Calculated properties

formula & symmetry & system & theory & remark & result \\
\hline
indium gallium zinc oxide (InGaZnO$_{4}$) & P2/m, #10 & As hopping between interstitial positions, with its cations ordered, path: the lowest for long-range travel along one line, charge +3 & DFT-r2SCAN & not checked against measurements & migration energy 1.49 eV \\
zirconium (Zr) & P6$_{3}$/mmc, #194 & Ag diffusion via vacancies, substitutional on the Zr site, paired with V_Zr & RPBE on r²SCAN geometries & not checked against measurements & barrier to migration parallel to the (001) plane 0.73 eV; upper bound on the barrier to 3D long-range migration, E$_{m}$ 0.83 eV; energy of the highest solute–vacancy exchange transition state above the lowest-energy solute–vacancy pair 0.73 eV; vacancy–solute binding energy, positive for attraction 0.09 eV \\
the Ni vacancy on Al-terminated CsCl-type NiAl(100) & - & ideal cut, lowest-energy termination & RPBE & the same calculation in r2SCAN missed its lab check on pure metals' adatoms; this ideal face wouldn't be stable in equilibrium & migration energy 0.81 eV; diffusion activation energy Q = E$_{f}$ + E$_{m}$, stoichiometric crystal at 300 °C 1.14 eV \\
surface V_Y on YSi(010) (CrB prototype, Y termination) & - & lowest-energy termination, no surface reconstruction & RPBE & the same calculation in r2SCAN missed its lab check on pure metals' adatoms; uses lower magnetic states in which it wasn't relaxed; this ideal face wouldn't be stable in equilibrium & activation energy for migration along [001] 2.53 eV; sum of formation and migration energies for diffusion along [001], stoichiometric composition at 300 °C 3.07 eV; energy barrier to migration at right angles to [001] 2.62 eV; diffusion activation energy Q = E$_{f}$ + E$_{m}$ across [001], stoichiometric crystal at 300 °C 3.15 eV \\
TiTaN2 & I41/amd & Ni migration by the vacancy mechanism, an ordered alloy, on N's site, paired with a vacancy of N & RPBE on r²SCAN geometries & not checked against measurements; activation energies built on it missed their lab check & barrier to migration parallel to the (001) plane 2.50 eV; upper bound on the barrier to 3D long-range migration, E$_{m}$ 2.50 eV; energy of the highest solute–vacancy exchange transition state above the lowest-energy solute–vacancy pair 2.18 eV \\
La adatom on Al/La-terminated C15 Al2La(111) & - & terminating atoms displaced, lowest energy found at the periodicity of the truncated bulk & RPBE & the same calculation in r2SCAN missed its lab check on pure metals' adatoms & migration energy 1.07 eV \\
3C-carborundum & F$\bar{4}$3m, #216 & Ar hopping between interstitial positions, path: the lowest for long-range travel, charge 0 & DFT-PBEsol & not checked against measurements & migration energy 1.79 eV; ΔV$_{m}$ (> 0 if the migration barrier rises under compression) 3.3 Å3; dE_m/dε for in-plane biaxial strain, (001) plane (ε > 0 in tension, min. over orientations) -78 meV/%; biaxial strain sensitivity of the activation energy for migration, (001) plane, tension positive, signed maximum over orientations -33 meV/%; minimum strain derivative of the migration barrier over orientations, uniaxial stress along [110] (tensile strain positive) -158 meV/%; upper limit over orientations of the slope of hopping barrier versus tensile strain, uniaxial loading along [110] 75 meV/% \\
copper dialuminide (CuAl$_{2}$) & I4/mcm, #140 & Li diffusion via vacancies, substitutional on the Al site, paired with V_Al & RPBE on r²SCAN geometries & not checked against measurements; an upper bound; activation energies built on it missed their lab check & barrier to migration parallel to the (110) plane 1.00 eV; upper bound on the barrier to 3D long-range migration, E$_{m}$ 1.31 eV; energy of the highest solute–vacancy exchange transition state above the lowest-energy solute–vacancy pair 0.64 eV \\
hafnon (hafnium(IV) silicate) & - & B hopping between interstitial positions, path: the lowest for long-range travel along one line, charge +3 & DFT-HSE06 & not checked against measurements & migration energy 0.59 eV; ΔV$_{m}$ (> 0 if the migration barrier rises under compression) 1.8 Å3; dE_m/dε for in-plane biaxial strain, (001) plane (ε > 0 in tension) -59 meV/%; minimum strain derivative of the migration barrier over orientations, uniaxial stress along [100] (tensile strain positive) -40 meV/%; upper limit over orientations of the slope of hopping barrier versus tensile strain, uniaxial loading along [100] -16 meV/% \\
gold (Au) & - & H hopping between interstitial positions, path: the lowest for long-range travel & DFT-PBEsol & - & migration energy 0.11 eV \\
cubic boron monoarsenide & - & F hopping between interstitial positions, path: the lowest for long-range travel, charge -1 & DFT-HSE06 & not checked against measurements & migration energy 0.90 eV \\
elemental rhodium (Rh) & - & vacancy-assisted diffusion of substitutional Mn on Rh sites, path: the lowest for long-range travel & RPBE & - & migration energy 1.61 eV \\
zirconium(III) nitride (ZrN) & Fm$\bar{3}$m, #225 & Ag hopping between interstitial positions & DFT-r2SCAN & not checked against measurements & 3D migration barrier 1.40 eV; E$_{sol}$ of Ag at the highest saddle point (μ_Ag = E$_{bulk}$) 11.72 eV; energy cost of the true interstitial over the most stable form, where it replaces a host atom on its site 0.87 eV; diffusion barrier between interstitial sites, excluding paths that rest on a host atom's site 0.53 eV \\
wurtzite GaN & P63mc & Sn migration by the interstitial mechanism, path: the lowest for long-range travel within one plane, charge +2 & DFT-PBEsol & not checked against measurements & migration energy 1.16 eV \\
zinc-blende ZnS & F$\bar{4}$3m, #216 & H hopping between interstitial positions, path: the lowest for long-range travel, charge +1 & DFT-HSE06 & not checked against measurements & migration energy 0.70 eV; ΔV$_{m}$ (> 0 if the migration barrier rises under compression) -5.8 Å3; dE_m/dε for in-plane biaxial strain, (001) plane (ε > 0 in tension, min. over orientations) 1 meV/%; biaxial strain sensitivity of the activation energy for migration, (001) plane, tension positive, signed maximum over orientations 65 meV/%; minimum strain derivative of the migration barrier over orientations, uniaxial stress along [110] (tensile strain positive) 1 meV/%; upper limit over orientations of the slope of hopping barrier versus tensile strain, uniaxial loading along [110] 61 meV/% \\
diffusion of the Ni vacancy along the (110) twin boundary in MnP-type NiSi & - & - & DFT-PBEsol & not checked against measurements & migration energy barrier in the [001] direction 1.80 eV; migration energy barrier in the [1$\bar{1}$0] direction 1.80 eV; minimum migration barrier over directions, relative to the bulk value -0.22 eV; migration barrier in the easiest direction minus the bulk's, plus the segregation energy -0.60 eV \\
tungsten monocarbide (WC) & P$\bar{6}$m2, #187 & Ru diffusion via vacancies, substitutional on the C site, paired with V_C & DFT-r2SCAN & not checked against measurements; an upper bound; activation energies built on it missed their lab check & barrier to migration parallel to the (001) plane 3.87 eV; upper bound on the barrier to 3D long-range migration, E$_{m}$ 5.13 eV; energy of the highest solute–vacancy exchange transition state above the lowest-energy solute–vacancy pair 1.92 eV \\
silicon adatom on the silicon-terminated (10$\bar{1}$0) face of C40-phase TaSi$_{2}$ & - & terminating atoms displaced, lowest energy found at the periodicity of the truncated bulk & RPBE & the same calculation in r2SCAN missed its lab check on pure metals' adatoms; its lowest form is Si vacancy plus 2 × Si adatom; a lower path may exist; this form of the face wouldn't be stable in equilibrium & activation energy for migration along [010] 1.23 eV; migration barrier along [010] relative to the lowest metastable state on the path 0.72 eV; energy barrier to migration at right angles to [010] 1.27 eV; diffusion barrier across [010] measured from the lowest-energy metastable state on the pathway 0.76 eV \\
MoSi2 & I4/mmm & Au migration by the vacancy mechanism, on Si's site, paired with a vacancy of Si & RPBE on r²SCAN geometries & not checked against measurements; activation energies built on it missed their lab check & barrier to migration parallel to the (001) plane 0.68 eV; upper bound on the barrier to 3D long-range migration, E$_{m}$ 1.64 eV; energy of the highest solute–vacancy exchange transition state above the lowest-energy solute–vacancy pair 0.16 eV \\
Ta4N5 & I4/m & Co migration by the interstitial mechanism & HSE06 on r²SCAN geometries & not checked against measurements; a lower path may be missing; a hybrid on so coarse a k-mesh is unreliable in a metal & 3D migration barrier 5.18 eV \\
HfO2 & Pca21 & Ni migration by the interstitial mechanism, path: the lowest for long-range travel along one line, charge +2 & DFT-PBEsol & not checked against measurements & migration energy 2.12 eV; ΔV$_{m}$ (> 0 if the migration barrier rises under compression) 2.2 Å3 \\
Si vacancy on the Ru/Si-terminated (211) surface of CsCl-type RuSi & - & ideal bulk-truncated surface & RPBE & the same calculation in r2SCAN missed its lab check on pure metals' adatoms; this ideal face wouldn't be stable in equilibrium & activation energy for migration along [01$\bar{1}$] 1.17 eV; sum of formation and migration energies for diffusion along [01$\bar{1}$], stoichiometric composition at 300 °C 2.95 eV; energy barrier to migration at right angles to [01$\bar{1}$] 2.06 eV; diffusion activation energy Q = E$_{f}$ + E$_{m}$ across [01$\bar{1}$], stoichiometric crystal at 300 °C 3.84 eV \\
beta-trisilicon tetranitride & - & Br hopping between interstitial positions, path: the lowest for long-range travel along one line, charge +1 & DFT-r2SCAN & not checked against measurements & migration energy 0.33 eV; ΔV$_{m}$ (> 0 if the migration barrier rises under compression) -1.2 Å3; dE_m/dε for in-plane biaxial strain, (001) plane (ε > 0 in tension) 33 meV/%; minimum strain derivative of the migration barrier over orientations, uniaxial stress along [100] (tensile strain positive) -103 meV/%; upper limit over orientations of the slope of hopping barrier versus tensile strain, uniaxial loading along [100] 111 meV/% \\
Al$_{2}$Ca & Fd$\bar{3}$m, #227 & interstitial Al (Al$_{i}$) & DFT-PBEsol & the same calculation in r2SCAN missed its lab check on diffusion in compounds & migration energy 0.12 eV; activation energy for diffusion (formation + migration), stoichiometric crystal at 300 °C 3.09 eV; activation energy for migration, measured from the lowest-lying metastable configuration on the path 0.12 eV \\
α-quartz SiO2 & P3221 & Pd migration by the interstitial mechanism, path: the lowest for long-range travel along one line, charge 0 & DFT-HSE06 & not checked against measurements & migration energy 0.02 eV \\
diffusion of the Al vacancy along the coincidence interface of RuAl(110) with Ti(0001) & - & domain matching at 10:18 surface unit cells, 5.3° twist, Ti carrying strains of -2.2% and -4.2% & DFT-PBEsol & the same calculation in r2SCAN missed its lab check; an idealized interface; metastable, as the host can rebuild around the defect & migration energy barrier in the [001] direction 2.67 eV; migration energy barrier in the [1$\bar{1}$0] direction 2.67 eV \\
elemental tantalum (Ta) & Im$\bar{3}$m, #229 & vacancy-assisted diffusion of substitutional Mo on Ta sites, path: the lowest for long-range travel & DFT-PBEsol & - & migration energy 1.29 eV \\
Al$_{8}$Mo$_{3}$ & C2/m, #12 & Al_Mo-V_Mo pair, β = 101° & RPBE & the same calculation in r2SCAN missed its lab check on diffusion in compounds; a lower path may exist; uses lower magnetic states in which it wasn't relaxed & energy barrier for migration in the a direction, E$_{m}$ 5.14 eV; activation energy for diffusion along a (formation + migration), stoichiometric crystal at 300 °C 8.32 eV; activation energy for a-axis migration, measured from the lowest-lying metastable configuration on the path 4.56 eV; E$_{m}$ along b 3.72 eV; Q$_{b}$ (formation plus migration), stoichiometric composition at 300 °C 6.91 eV; b-direction migration barrier E$_{m}$ (reference: lowest metastable intermediate on the path) 3.03 eV \\
CuAu-I ordered InGaAs$_{2}$ & - & Si hopping between interstitial positions, an ordered alloy, path: the lowest for long-range travel within one plane, charge +2 & DFT-HSE06 & not checked against measurements & migration energy 0.87 eV \\
Al$_{3}$Li & Pm$\bar{3}$m, #221 & Al vacancy (VAl) & DFT-PBEsol & the same calculation in r2SCAN missed its lab check on diffusion in compounds; its lowest form is Li vacancy plus Li on Al's site & migration energy 0.69 eV; activation energy for diffusion (formation + migration), stoichiometric crystal at 300 °C 1.61 eV; E$_{TS}$ with the unreconstructed defect as the energy zero 0.64 eV \\
Ta2AlC & P63/mmc & W migration by the interstitial mechanism & PBEsol on r²SCAN geometries & not checked against measurements & barrier to migration parallel to the (001) plane 1.00 eV; upper bound on the barrier to 3D long-range migration, E$_{m}$ 8.87 eV; E$_{sol}$ of W at the highest saddle point (μ_W = E$_{bulk}$) 4.22 eV \\
C54 TiSi2 & Fddd & Ge migration by the vacancy mechanism, path: the lowest for long-range travel along one line, on Si's site, paired with a vacancy of Si & DFT-PBEsol & not checked against measurements & migration energy 0.77 eV \\